When a two-dimensional structure of GeBi2Se2Te2 is calculated with DFT (r2SCAN) (remark: doubtful), the electron affinity is 5.6 eV. We ran DFT-PBEsol on CaTiO3 (calcium titanium oxide) in Pm-3m, no. 221 (same cell size and shape as CaZrO3) (remark: doubtful) and found that its hole mass (harmonic mean over directions) is 1.302 m_e. When Heusler FeCo2Ge in Fm-3m (at 2.5 GPa) is calculated with DFT-PBE (remark: doubtful), the density of states within about 0.2 eV of the Fermi level is 0.766 states/eV per atom and the spin polarisation near the Fermi level is -50.16 %. We ran PBE0 on Cu2InGaO4 (copper indium gallium oxide) in P-6m2, no. 187 and found that its theoretical smallest direct gap is 3.422 eV.